Simulation summary

DFT (LDA) run on Fe2Pt9Sc in P4/mmm (remark: not the ground state) finished: density of states within about 0.4 eV of the Fermi level = 1.005 states/eV per atom, spin polarisation near the Fermi level = -26.10 %, largest spin moment on one atom = 3.053 μB
DFT-PBEsol run on SrV2O5 in P21/m, Y substituting for Sr, 1 in 4 (remark: doubtful) finished: net spin moment of the cell = 0.002 μB, largest spin moment on one atom = 0.870 μB